{"compound": "Fe5CrP6O24", "space_group": "R3, rhombohedral", "method": "r2SCAN+U", "energy of formation [eV/atom]": -2.20}
{"compound": "V6NiRh", "space_group": "Pm-3", "method": "r2SCAN", "energy of formation [eV/atom]": -0.26}
{"compound": "UHf4N5", "space_group": "R-3m", "method": "r2SCAN", "energy of formation [eV/atom]": -1.85}
{"compound": "Hf4ZnN3", "space_group": "P63/mmc, hexagonal", "method": "r2SCANh", "energy of formation [eV/atom]": -1.47}